DFT (PBEsol) run on Ir4 Mg1 Sb3 Sr2 [P-4m2], point defect V_Sr^{0}, 30-site supercell finished: density of states within about 0.4 eV of the Fermi level = 0.505 states/eV per atom
r2SCAN meta-GGA run on Fe3 Ni1 Si4 [R3], point defect Ni_Fe^{0}, 32-site supercell finished: density of states within about 0.4 eV of the Fermi level = 0.354 states/eV per atom, spin polarisation near the Fermi level = -27.59 %, net spin moment of the cell = 6.573 μB, largest spin moment on one atom = 0.873 μB
HSE06 hybrid DFT run on Al1 Ga4 Ir1 [I4/mcm], point defect Ag_Ir, dopant: Ag, 25% (remark: doubtful: the k-mesh, or the interpolation on it, may be too coarse) finished: density of states within about 0.4 eV of the Fermi level = 0.292 states/eV per atom
vdW-DF2 run on Ga2 In2 P1 Sb3 [R-3m], point defect Ga_Sb^{0} (next to 6 Ga), 32-site supercell finished: density of states within about 0.4 eV of the Fermi level = 0.479 states/eV per atom
GAM run on NbW4AlN6 [P3m1] finished: density of states within about 0.4 eV of the Fermi level = 0.617 states/eV per atom
SCAN+rVV10 run on Al1 Co2 Si2 [P-3m1], point defect Sb_Al, 1 out of 6 finished: density of states within about 0.4 eV of the Fermi level = 0.258 states/eV per atom
r²SCAN+D3(BJ)-ATM run on Ag3 Sc1 Zn2 [P6_3/mmc] finished: density of states within about 0.4 eV of the Fermi level = 0.472 states/eV per atom
r²SCAN+SOC run on Mo5 N3 W1 [P3m1] finished: density of states within about 0.4 eV of the Fermi level = 0.552 states/eV per atom